Computed values

When a-Si$_{0.71}$B$_{0.29}$O$_x$ is calculated with r²SCAN+rVV10 (remark: a learned potential made the glass), the density is 2.101 g/cm³, the Young's modulus is 53.5 GPa, the mean coordination of the cations is 3.70, the mean bond length is 1.561 Å and the formation energy is -2.86 eV/atom.

We ran r2SCAN on amorphous Cu48Zr36W16 (remark: a learned potential made the glass) and found that its density is 9.331 g/cm³, its mean coordination is 12.1, its mean bond length is 2.853 Å and its formation energy is 0.0635 eV/atom.

When amorphous Ge52Ti30Hf18 oxide is calculated with r²SCAN+rVV10 (remark: a learned potential made the glass), the density is 4.808 g/cm³, the Young's modulus is 80.1 GPa, the mean coordination of the cations is 4.85, the mean bond length is 1.888 Å and the formation energy is -2.55 eV/atom.

We ran r²SCAN+rVV10 on amorphous tin gallium indium oxide (Sn$_{0.52}$Ga$_{0.28}$In$_{0.2}$O$_{1.76}$) (remark: a learned potential made the glass) and found that its density is 6.376 g/cm³, its Young's modulus is 128 GPa, its mean coordination of the cations is 5.56, its mean bond length is 2.050 Å and its formation energy is -1.83 eV/atom.

We ran r²SCAN+rVV10 on a-Hf$_{0.59}$Sc$_{0.41}$O$_x$ (remark: a learned potential made the glass) and found that its density is 7.445 g/cm³, its Young's modulus is 147 GPa, its mean coordination of the cations is 6.29, its mean bond length is 2.112 Å and its formation energy is -3.76 eV/atom.

We ran r²SCAN+rVV10 on a-HfSiO$_x$ (Hf:Si = 56:44) (remark: a learned potential made the glass) and found that its density is 5.966 g/cm³, its Young's modulus is 99.0 GPa, its mean coordination of the cations is 5.13, its mean bond length is 1.932 Å and its formation energy is -3.34 eV/atom.

We ran r2SCAN on Co–Ni–P amorphous alloy (71 at.% Co, 8 at.% Ni and 21 at.% P) (remark: a learned potential made the glass) and found that its density is 8.082 g/cm³, its mean coordination is 11.9, its mean bond length is 2.468 Å and its formation energy is -0.126 eV/atom.

When amorphous Fe62Co21B17 is calculated with r2SCAN (remark: a learned potential made the glass), the density is 7.639 g/cm³, the mean coordination is 12.3, the mean bond length is 2.479 Å and the formation energy is 0.0240 eV/atom.

When amorphous Al79Si13Lu8 oxide is calculated with r²SCAN+rVV10 (remark: a learned potential made the glass), the density is 3.694 g/cm³, the Young's modulus is 140 GPa, the mean coordination of the cations is 4.62, the mean bond length is 1.836 Å and the formation energy is -3.23 eV/atom.

When a-Sn$_{0.48}$Al$_{0.23}$Si$_{0.2}$Zn$_{0.09}$O$_x$ is calculated with r²SCAN+rVV10 (remark: a learned potential made the glass), the density is 5.006 g/cm³, the Young's modulus is 113 GPa, the mean coordination of the cations is 5.06, the mean bond length is 1.940 Å and the formation energy is -2.26 eV/atom.

When a-Ca-Si-Al-O-N (cation ratio Ca:Si:Al = 40:38:22, N/(N+O) = 0.33) is calculated with r²SCAN+rVV10 (remark: a learned potential made the glass), the density is 2.914 g/cm³, the Young's modulus is 107 GPa, the mean coordination of the cations is 4.85, the mean bond length is 2.079 Å and the formation energy is -2.56 eV/atom.

When a-ZrHfAlO$_x$ (Zr:Hf:Al = 76:15:9) is calculated with r²SCAN+rVV10 (remark: a learned potential made the glass), the density is 5.942 g/cm³, the Young's modulus is 134 GPa, the mean coordination of the cations is 6.42, the mean bond length is 2.111 Å and the formation energy is -3.63 eV/atom.

We ran r²SCAN+rVV10 on a-TiHfGeO$_x$ (Ti:Hf:Ge = 58:37:5) (remark: a learned potential made the glass) and found that its density is 6.030 g/cm³, its Young's modulus is 116 GPa, its mean coordination of the cations is 5.82, its mean bond length is 2.002 Å and its formation energy is -3.37 eV/atom.

When a-Ti$_{0.48}$Nb$_{0.36}$Ta$_{0.16}$O$_x$ is calculated with r²SCAN+rVV10 (remark: a learned potential made the glass), the density is 4.825 g/cm³, the Young's modulus is 95.2 GPa, the mean coordination of the cations is 5.62, the mean bond length is 1.953 Å and the formation energy is -3.07 eV/atom.

When a-Ge–Sb–Se (6 at.% Ge, 29 at.% Sb and 65 at.% Se) is calculated with r²SCAN+rVV10 (remark: a learned potential made the glass), the density is 4.964 g/cm³, the Young's modulus is 18.5 GPa, the mean coordination is 2.57, the mean bond length is 2.580 Å and the formation energy is -0.165 eV/atom.

When a-Si$_{0.69}$La$_{0.25}$Ti$_{0.06}$O$_x$ is calculated with a learned potential, the density is 3.335 g/cm³, the number density is 66.40 atoms/nm³ and the mean coordination of the cations is 4.75.

We ran r²SCAN+rVV10 on a-Sn$_{0.44}$Si$_{0.29}$In$_{0.27}$O$_x$ (remark: a learned potential made the glass) and found that its density is 5.378 g/cm³, its Young's modulus is 97.1 GPa, its mean coordination of the cations is 5.25, its mean bond length is 1.993 Å and its formation energy is -2.09 eV/atom.

When a-Hf$_{0.72}$Zr$_{0.17}$Ba$_{0.11}$O$_x$ is calculated with r²SCAN+rVV10 (remark: a learned potential made the glass), the density is 8.174 g/cm³, the Young's modulus is 134 GPa, the mean coordination of the cations is 6.58, the mean bond length is 2.209 Å and the formation energy is -3.69 eV/atom.

We ran r²SCAN+rVV10 on amorphous Si53Ti22Al14Zn11 oxide (remark: a learned potential made the glass) and found that its density is 2.950 g/cm³, its Young's modulus is 78.9 GPa, its mean coordination of the cations is 4.24, its mean bond length is 1.745 Å and its formation energy is -2.94 eV/atom.

When a-La$_{0.45}$Ge$_{0.23}$Nb$_{0.2}$Ti$_{0.12}$O$_x$ is calculated with r²SCAN+rVV10 (remark: a learned potential made the glass), the density is 5.323 g/cm³, the Young's modulus is 78.1 GPa, the mean coordination of the cations is 6.06, the mean bond length is 2.227 Å and the formation energy is -3.10 eV/atom.

When a-Ti$_{0.44}$Al$_{0.37}$Ta$_{0.19}$O$_x$ is calculated with r²SCAN+rVV10 (remark: a learned potential made the glass), the density is 4.713 g/cm³, the Young's modulus is 133 GPa, the mean coordination of the cations is 5.26, the mean bond length is 1.906 Å and the formation energy is -3.20 eV/atom.

We ran r²SCAN+rVV10 on amorphous Ti67Nb25Si8 oxide (remark: a learned potential made the glass) and found that its density is 3.972 g/cm³, its Young's modulus is 98.7 GPa, its mean coordination of the cations is 5.52, its mean bond length is 1.933 Å and its formation energy is -3.12 eV/atom.

When Ni–Fe–Co–B amorphous alloy (31 at.% Ni, 26 at.% Fe, 25 at.% Co and 18 at.% B) is calculated with r2SCAN (remark: a learned potential made the glass), the density is 8.057 g/cm³, the mean coordination is 12.0, the mean bond length is 2.425 Å and the formation energy is -0.00180 eV/atom.

We ran r²SCAN+rVV10 on a-TaYAlO$_x$ (Ta:Y:Al = 80:14:6) (remark: a learned potential made the glass) and found that its density is 7.192 g/cm³, its Young's modulus is 91.3 GPa, its mean coordination of the cations is 5.74, its mean bond length is 2.011 Å and its formation energy is -3.14 eV/atom.

We ran r²SCAN+rVV10 on amorphous Zn56In44 oxide (remark: a learned potential made the glass) and found that its density is 6.233 g/cm³, its Young's modulus is 98.7 GPa, its mean coordination of the cations is 4.78, its mean bond length is 2.074 Å and its formation energy is -1.64 eV/atom.

When a-Si$_{0.73}$Al$_{0.15}$Sr$_{0.12}$O$_x$ is calculated with r²SCAN+rVV10 (remark: a learned potential made the glass), the density is 2.707 g/cm³, the Young's modulus is 73.9 GPa, the mean coordination of the cations is 4.36, the mean bond length is 1.840 Å and the formation energy is -3.07 eV/atom.

When a-Zr–Mo–W–N (63 at.% Zr, 22 at.% Mo, 5 at.% W and 10 at.% N) is calculated with r2SCAN (remark: a learned potential made the glass), the density is 7.609 g/cm³, the mean coordination is 11.9, the mean bond length is 3.036 Å and the formation energy is -0.187 eV/atom.

When amorphous Zn19Te81 oxide is calculated with r²SCAN+rVV10 (remark: a learned potential made the glass), the density is 5.542 g/cm³, the Young's modulus is 48.0 GPa, the mean coordination of the cations is 4.07, the mean bond length is 1.964 Å and the formation energy is -1.17 eV/atom.

We ran r²SCAN+rVV10 on a-Si-Ba-O-N (cation ratio Si:Ba = 88:12, N/(N+O) = 0.55) (remark: a learned potential made the glass) and found that its density is 3.198 g/cm³, its Young's modulus is 126 GPa, its mean coordination of the cations is 4.43, its mean bond length is 1.957 Å and its formation energy is -1.89 eV/atom.

When a-Ti$_{0.54}$Al$_{0.46}$O$_x$ is calculated with r²SCAN+rVV10 (remark: a learned potential made the glass), the density is 3.710 g/cm³, the Young's modulus is 147 GPa, the mean coordination of the cations is 5.33, the mean bond length is 1.899 Å and the formation energy is -3.27 eV/atom.

We ran r²SCAN+rVV10 on a-Hf-Al-O-N (cation ratio Hf:Al = 72:28, N/(N+O) = 0.5) (remark: a learned potential made the glass) and found that its density is 8.497 g/cm³, its Young's modulus is 171 GPa, its mean coordination of the cations is 5.38, its mean bond length is 2.069 Å and its formation energy is -2.57 eV/atom.

When amorphous Hf30Zn27Sn25Ga18 oxide is calculated with r²SCAN+rVV10 (remark: a learned potential made the glass), the density is 7.143 g/cm³, the Young's modulus is 128 GPa, the mean coordination of the cations is 5.40, the mean bond length is 2.036 Å and the formation energy is -2.42 eV/atom.